Calculated properties

Crystal & System & Theory & Remark & Restoring force on the NH$_{3}$ group at t = 22.3 fs [eV/Å] & Restoring force on the NH$_{3}$ group at t = 47.8 fs [eV/Å] \\
\hline
initially bare β-Si3N4(10-10), then modified (added HF: 6.8 per nm²) & recoil ejection of NH3 from the surface, 0 K, 1.32 nm² cell, one trajectory, 0.4899 eV kick of NH$_{3}$ as one unit along the outward surface normal, not covalently bound, N 0.69 Å beneath the topmost atom & r²SCAN molecular dynamics & may be off, as the trajectory didn't conserve energy well & 0.20 & 0.23 \\